With r²SCAN+rVV10, we obtain for triclinic Ga4Sn3O12 (gallium tin oxide) (P-1, no. 2) a magnetization M of 0.00 Bohr magnetons per atom.
Calculations on MoMn2B4 (Immm) with r²SCAN yield a mass per unit volume of 6.92 g/cm^3, an E_coh per atom of 5.71 eV atom⁻¹ and a total density of states (TDOS) at E_F of 0.316 per eV per atom.
With r²SCAN+rVV10, we obtain for tetragonal CdSnGeAsP (I4_1md, no. 109) a mass per unit volume of 5.22 g/cm^3, an energy relative to competing phases of 89 meV atom⁻¹, an E_coh per atom of 3.14 eV atom⁻¹ and a total density of states (TDOS) at E_F of 0.21 per eV per atom.
With r²SCAN+U, we obtain for cubic HfVF6 (hafnium vanadium fluoride) (Fm-3m, no. 225) a magnetization M of 0.00 Bohr magnetons per atom.
With GGA-PBEsol, we obtain for the (100) surface of orthorhombic Y-Ni-Ga compound Y3Ni3Ga8 (Immm, no. 71) (no spin) a WF of 4.07 eV.
With r²SCAN, we obtain for Ti2ZnN (Cmcm) a mass per unit volume of 5.78 g/cm^3, an energy relative to competing phases of -8 meV atom⁻¹, an E_coh per atom of 5.08 eV atom⁻¹ and a total density of states (TDOS) at E_F of 0.52 per eV per atom.
With r²SCAN, we obtain for monoclinic CsAg3Se2 (cesium silver selenide) (C2/m, no. 12) a magnetization M of 0.00 Bohr magnetons per atom.
With r²SCAN+Gutzwiller, we obtain for Ti5Ga3O (P63/mcm) a Gutzwiller mass enhancement m*/m of 1.09 and a r.m.s. on-site magnetic moment per Cartesian component at the largest-moment site (Gutzwiller method) of 1.55 Bohr magnetons.